First-principles data

Within DFT (PBE), a CrB-type BNb(010) slab is found to have a workfunction of 3.90 eV. Measurements on BNb (Cmcm) find a work function of 3.61 eV (298 K).

Within r2SCAN meta-GGA, a tetragonal GeIrLaSbZn(112) slab (P4/nmm) is found to have a workfunction of 3.94 eV.

a rhombohedral NaP<sub>4</sub>Ti<sub>3</sub>(0001) slab (R-3m) was studied in r2SCAN meta-GGA, where its workfunction equals 1.80 eV.

an orthorhombic Ac<sub>3</sub>Au<sub>2</sub>Si<sub>2</sub>(001) slab (Immm) was studied in r2SCAN meta-GGA, where its workfunction equals 2.28 eV.